Simulation summary

* tetragonal La-Mg-Ag compound La6MgAg (I4/mmm, No. 139): r2SCAN meta-GGA ħω_p 2.65 eV, root-mean-square Fermi velocity 3.14 ×10⁵ m/s, bulk resistivity × electron mean free path 24.2 ×10⁻¹⁶ Ω m², ħω_p,min 1.39 eV, maximum plasma energy ħω_p 3.10 eV, ρλ product along the best axis 18.1 ×10⁻¹⁶ Ω m²
* orthorhombic palladium antimonide PdSb2 (Pnnm, No. 58): r2SCAN meta-GGA ħω_p 4.24 eV, root-mean-square Fermi velocity 6.17 ×10⁵ m/s, bulk resistivity × electron mean free path 18.2 ×10⁻¹⁶ Ω m², ħω_p,min 3.96 eV, maximum plasma energy ħω_p 4.66 eV, ρλ product along the best axis 15.7 ×10⁻¹⁶ Ω m²
* monoclinic Ca-Ga-Sn compound Ca3Ga2Sn4 (C2/m, No. 12): r2SCAN meta-GGA ħω_p 2.25 eV, root-mean-square Fermi velocity 4.81 ×10⁵ m/s, bulk resistivity × electron mean free path 51.9 ×10⁻¹⁶ Ω m², ħω_p,min 1.28 eV, maximum plasma energy ħω_p 3.02 eV, ρλ product along the best axis 32.6 ×10⁻¹⁶ Ω m²
* WRhPt6 (I4/mmm): r2SCAN meta-GGA ħω_p 4.11 eV, root-mean-square Fermi velocity 2.95 ×10⁵ m/s, bulk resistivity × electron mean free path 10.3 ×10⁻¹⁶ Ω m², ħω_p,min 3.51 eV, maximum plasma energy ħω_p 4.38 eV, ρλ product along the best axis 9.20 ×10⁻¹⁶ Ω m²
* monoclinic Y-Zn-Ga compound Y3ZnGa3 (C2/m, No. 12): r2SCAN meta-GGA ħω_p 2.48 eV, root-mean-square Fermi velocity 3.55 ×10⁵ m/s, bulk resistivity × electron mean free path 30.3 ×10⁻¹⁶ Ω m², ħω_p,min 2.13 eV, maximum plasma energy ħω_p 2.80 eV, ρλ product along the best axis 24.4 ×10⁻¹⁶ Ω m²
* Y3Cu2Al9 (Immm): r2SCAN meta-GGA ħω_p 3.18 eV, root-mean-square Fermi velocity 5.21 ×10⁵ m/s, bulk resistivity × electron mean free path 27.2 ×10⁻¹⁶ Ω m², ħω_p,min 2.53 eV, maximum plasma energy ħω_p 3.77 eV, ρλ product along the best axis 19.7 ×10⁻¹⁶ Ω m²
* ZrNi2Ir (Pmmn): r2SCAN meta-GGA ħω_p 3.22 eV, root-mean-square Fermi velocity 2.95 ×10⁵ m/s, bulk resistivity × electron mean free path 16.9 ×10⁻¹⁶ Ω m², ħω_p,min 2.82 eV, maximum plasma energy ħω_p 3.67 eV, ρλ product along the best axis 13.2 ×10⁻¹⁶ Ω m²
* hexagonal calcium platinum antimonide Ca6PtSb2 (P-62m, No. 189): r2SCAN+rVV10 ħω_p 1.51 eV, root-mean-square Fermi velocity 2.37 ×10⁵ m/s, bulk resistivity × electron mean free path 61.6 ×10⁻¹⁶ Ω m², ħω_p,min 0.91 eV, maximum plasma energy ħω_p 2.27 eV, ρλ product along the best axis 32.1 ×10⁻¹⁶ Ω m²
* tetragonal barium scandium phosphide BaSc2P2 (I4/mmm, No. 139): r2SCAN+rVV10 ħω_p 1.56 eV, root-mean-square Fermi velocity 2.36 ×10⁵ m/s, bulk resistivity × electron mean free path 54.9 ×10⁻¹⁶ Ω m², ħω_p,min 0.96 eV, maximum plasma energy ħω_p 1.79 eV, ρλ product along the best axis 44.5 ×10⁻¹⁶ Ω m²
* monoclinic Ta-Fe-Pd compound TaFe2Pd8 (C2/m, No. 12): r2SCAN meta-GGA ħω_p 3.06 eV, root-mean-square Fermi velocity 3.16 ×10⁵ m/s, bulk resistivity × electron mean free path 18.9 ×10⁻¹⁶ Ω m², ħω_p,min 2.88 eV, maximum plasma energy ħω_p 3.27 eV, ρλ product along the best axis 16.3 ×10⁻¹⁶ Ω m²
* Y4PdAg (F-43m): r2SCAN meta-GGA ħω_p 1.20 eV, root-mean-square Fermi velocity 1.32 ×10⁵ m/s, bulk resistivity × electron mean free path 51.6 ×10⁻¹⁶ Ω m²
* orthorhombic V-Rh-Ir compound VRh2Ir (Cmcm, No. 63): r2SCAN meta-GGA ħω_p 4.98 eV, root-mean-square Fermi velocity 5.20 ×10⁵ m/s, bulk resistivity × electron mean free path 10.7 ×10⁻¹⁶ Ω m², ħω_p,min 4.81 eV, maximum plasma energy ħω_p 5.29 eV, ρλ product along the best axis 9.13 ×10⁻¹⁶ Ω m²
* rhombohedral Mg-Ga-Al compound MgGa12Al7 (R-3, No. 148): r2SCAN meta-GGA ħω_p 6.17 eV, root-mean-square Fermi velocity 8.62 ×10⁵ m/s, bulk resistivity × electron mean free path 11.7 ×10⁻¹⁶ Ω m², ħω_p,min 6.06 eV, maximum plasma energy ħω_p 6.23 eV, ρλ product along the best axis 11.5 ×10⁻¹⁶ Ω m²
* NiAuGa4 (P4/mmm): r2SCAN meta-GGA ħω_p 7.03 eV, root-mean-square Fermi velocity 9.80 ×10⁵ m/s, bulk resistivity × electron mean free path 10.3 ×10⁻¹⁶ Ω m², ħω_p,min 5.96 eV, maximum plasma energy ħω_p 7.50 eV, ρλ product along the best axis 9.20 ×10⁻¹⁶ Ω m²
* Ba2Sr6Ag (Fm-3m): r2SCAN meta-GGA ħω_p 1.67 eV, root-mean-square Fermi velocity 2.26 ×10⁵ m/s, bulk resistivity × electron mean free path 44.6 ×10⁻¹⁶ Ω m², current spin polarization 36 %
* tetragonal rubidium rhodium arsenide RbRhAs (P4/nmm, No. 129): r2SCAN+rVV10 ħω_p 2.88 eV, root-mean-square Fermi velocity 4.12 ×10⁵ m/s, bulk resistivity × electron mean free path 25.6 ×10⁻¹⁶ Ω m², ħω_p,min 1.08 eV, maximum plasma energy ħω_p 3.45 eV, ρλ product along the best axis 18.0 ×10⁻¹⁶ Ω m²